Calculated properties

r²SCAN gives the (110) surface of AgAlO2 (I-42d) (7.0 Å film) a surface energy of 1.52 J/m².
AM05 predicts that a neutral Si vacancy (site 2 of 3) in Ge3Si (P3) (72-atom cell, Ge-rich) (remark: doubtful: it includes the strain energy of another functional's geometry) has a defect formation energy of 2.12 eV.
HSE predicts that Ga₃CdZn₂V (C2/m) has an energy of formation of -0.05 eV per atom.
MACE-MPA-0 (machine-learned potential) gives Rh₂SrO₆ (P3̄1m) an elastic constant C44 of 22.96 GPa, a Poisson's ratio (Hill average) of 0.330, a longitudinal speed of sound in a polycrystal of 4.961 km/s, a transverse speed of sound in a polycrystal of 2.498 km/s and an elastic Debye temperature of 343.0 K.
HSE gives a neutral V_Ti center in Ti₂LaCaO₆ (R32) (vs. pure elements, 40 atoms/cell) (remark: doubtful: it includes the strain energy of another functional's geometry) a defect formation energy of 2.39 eV.
HSE gives CoTiAs (010) (Pnma) (thickness t = 3.7 Å) a calculated band gap of 0.00 eV.
HSE gives a neutral V_B center (site 4 of 5) in B₅N₂PAs₂ (Cm) (vs. pure elements, 30 atoms/cell) (remark: doubtful: it includes the strain energy of another functional's geometry) a defect formation energy of 1.02 eV.
HSEsol gives Bi₂MgBa₂ (110) (Cmc2₁) (thickness t = 19.2 Å) an electron affinity of 2.15 eV.
r²SCAN gives Ga₄Y (100) (Imma) (thickness t = 6.6 Å) a mean distance to the nearest neighbour of 2.706 Å, a distance between the film's outermost nuclei of 4.542 Å and a shortest distance between two atoms of 2.506 Å.
DD-r²SCANH predicts that a neutral V_Lu center (site 2 of 3) in Lu₃Y₂LaO₉ (Cm) (30 atoms/cell) (remark: doubtful) has a calculated widest gap near the Fermi level of 2.781 eV.
GGA-PBEsol gives Pb substituting for Al in AlVO4 (F-43m) (1 in 8) a substitution energy of 6.12 eV.
rev-vdW-DF2 predicts that TlHgCsCl₆ (112̄0) (P312) (thickness t = 13.7 Å) (remark: doubtful: it includes the strain energy of another functional's geometry) has a surface energy of 0.15 J/m².
r²SCAN gives Chevrel-phase Mo₆YSe₈ a lattice constant a of 9.518 Å and a lattice constant c of 11.82 Å. As measured, it has a = 9.43, c = 11.78 Å (rhombohedral, hexagonal axes).
r²SCAN gives GaIr₃Sc₂ (101̄0) (P3̄m1) (thickness t = 7.6 Å) a mean distance to the nearest neighbour of 2.585 Å, a distance between the film's outermost nuclei of 6.691 Å and a shortest distance between two atoms of 2.481 Å.
GGA-PBEsol gives Bi₂FeZr₆ (P31m) a density of states within about 0.4 eV of the Fermi level of 0.977 states/eV per atom.
r²SCAN+D3(BJ) predicts that the (10-10) surface of Nb2Cu3Al (P63/mmc) (4.3 Å film) has a net moment of 0.00 μB per atom.
GGA-PBEsol gives Be₄NaAs₃ (P4/mmm) a calculated gap between filled and empty levels of 0.090 eV and a calculated widest gap near the Fermi level of 0.238 eV.
GGA-PBEsol gives InNi₄Pd (F4̄3m) a density of states within about 0.4 eV of the Fermi level of 1.164 states/eV per atom.
LDA gives BiPd₄Se (C2/m) a density of states within about 0.4 eV of the Fermi level of 0.512 states/eV per atom.
GGA-PBEsol predicts that Al₃BP₃As (Pmm2) has a hole mass (harmonic mean over directions) of 0.399 m_e, a shear modulus (Hill average) of 51.79 GPa, a Young's modulus (Hill average) of 131.5 GPa, a Poisson's ratio (Hill average) of 0.269 and a Vickers hardness (empirical estimate) of 7.821 GPa.
HSE gives Sn₂Ag₂Mg₂Sr (101̄0) (R3̄m) (thickness t = 4.1 Å) (remark: doubtful: it includes the strain energy of another functional's geometry) a surface energy of 0.80 J/m².
r²SCAN predicts that PtFeMnTi (110) (F4̄3m) (thickness t = 6.4 Å) (remark: doubtful) has a work function of 4.44 eV.
HSE predicts that the (10-10) surface of K2AgNiBr6 (R-3) (6.3 Å film) has a calculated band gap of 0.53 eV.
r²SCAN+D3(BJ) predicts that a neutral V_H center (1-fold site) in AlK₂H₅ (P4/mmm) (vs. pure elements, 32 atoms/cell) has a defect formation energy of 1.41 eV.